DFT results

Rb2SeCl6 (space group Fm-3m) | AFQMC on the volume (against r2SCAN+rVV10) | AFQMC volume correction -2.0 %
Ga3AlN4 (space group Pm) | AFQMC on the volume (against r2SCAN) | AFQMC volume correction 0.7 %
B4 MgSe | AFQMC on the volume (against r2SCAN) | AFQMC volume correction -1.0 %
GaAlO3 (space group R32) | AFQMC on the volume (against r2SCAN) | AFQMC volume correction 0.6 %
Na2LiAlF6 (space group P21/c) | AFQMC on the volume (against r2SCAN) | AFQMC volume correction 0.5 %
K2AlF5 (space group P4/mmm) | AFQMC on the volume (against r2SCAN+rVV10) | AFQMC volume correction 2.4 %
KTlO2 (space group R-3m) | AFQMC on the volume (against r2SCAN+rVV10) | AFQMC volume correction 0.5 %
Li2ZnGeO4 (space group Pc) | AFQMC on the volume (against r2SCAN) | AFQMC volume correction 0.6 %
CdZnTe2 (space group P-4m2) | AFQMC on the volume (against r2SCAN) | AFQMC volume correction -1.8 %
CsZnSb (space group P-6m2) | AFQMC on the volume (against r2SCAN+rVV10) | AFQMC volume correction 0.1 %
CuPN2 (space group P-4m2) | AFQMC on the volume (against r2SCAN) | AFQMC volume correction -0.1 %